Simulation summary

formula, system, theory, remark, shortest bond length Si-O [Å], longest bond length Si-O [Å], bond length Si-O (to the surface) [Å], height above the adsorbate-free surface's top heavy atom [Å]
hydroxyl-covered monoclinic ZrO2(-111) with a bridging OH density of 4.5 × 10¹⁴ cm⁻², "Si atom (bonded to 4 O, and to O of the surface) of intact adsorbed Si(OEt)4, coverage = 0.75/nm2", r2SCAN+rVV10, a bond of the surface opens, 1.69, 1.78, 1.74, 0.9